compound; symmetry; system; theory; remark; result
InBeN; Cmce; -; AM05; -; density of states within about 0.4 eV of the Fermi energy 0.097 states/eV per atom
VTaTi₆C₄; #8; -; r²SCAN; -; density of states within about 0.4 eV of the Fermi energy 0.601 states/eV per atom
Nb₃HfO₈; #65; uniaxial strain ∥ [100]: +0.8%; GGA-PBEsol; -; "density of states within about 0.4 eV of the Fermi energy 0.535 states/eV per atom; total energy per atom referenced to zero strain 0.706 meV per atom; uniaxial stress (+ tensile, − compressive) 2.974 GPa"
Mo₃WSe₃Te₅; #6; +3% biaxial strain parallel to (001), zero out-of-plane strain; r²SCAN; -; density of states within about 0.4 eV of the Fermi energy 0.300 states/eV per atom
Ti₈Si₇Ge; #69; -; r²SCAN; -; density of states within about 0.4 eV of the Fermi energy 0.539 states/eV per atom
TaNbCo3Ga; P-6m2; -2.4% uniaxial strain along [0001], other dimensions held; GGA-PBE; -; "density of states within about 0.4 eV of the Fermi energy 1.216 states/eV per atom; total energy per atom referenced to zero strain 9.379 meV per atom; uniaxial stress (+ tensile, − compressive) -9.519 GPa"
Co₈Ge₅Si₃; #146; P = 9 GPa; LAK; -; density of states within about 0.4 eV of the Fermi energy 0.378 states/eV per atom
WTa₇C₆Si₂; #8; uniaxial strain ∥ [001]: +1.6%; LDA; -; density of states within about 0.4 eV of the Fermi energy 0.396 states/eV per atom
NbLi₂Se₂; #115; P4̄m2 atomic arrangement with 100% mixed pairs; MS2; -; density of states within about 0.4 eV of the Fermi energy 0.762 states/eV per atom
VRuHf₂O₈; #35; -; GGA-PBE; doubtful: the average over energy may be far from the value at the Fermi level itself, and can even change the other way; "density of states within about 0.4 eV of the Fermi energy 0.355 states/eV per atom; spin polarization near the Fermi level -50.32 %"
Ga₄Mn; #229; -; GGA-PBE; doubtful; density of states within about 0.4 eV of the Fermi energy 0.348 states/eV per atom
Zr₆C₅N; #164; -; LDA; -; density of states within about 0.4 eV of the Fermi energy 0.177 states/eV per atom